Pt2Au3 (I4/mmm, No. 139) / r2SCAN meta-GGA / volume per atom: 16.6 Å³ per atom
VIn4 (Im-3m, No. 229) / r2SCAN meta-GGA / calculated electronic band gap: 0.00 eV